Q: What does PBE+D3(BJ) give for tantalum iridium telluride (TaIrTe$_{4}$) (Pmn2$_{1}$, No. 31)?
A: The volume is 25.3 Å^3/atom.

Task: estimate the PBE+D3 result for Ga4PBi2Sb (I-42m).
Answer: volume 28.3 Å^3/atom